Calculated properties

PET-OMAD-S (machine-learned potential) predicts that SrNiPb2 (Cmcm) (at p = 3 GPa) has a volume of 24.8 Å³/atom.